Simulation summary

We ran DFT (r2SCAN) on MgSc2CSb in P4/mmm and found that its volume is 18.0 Å³/atom.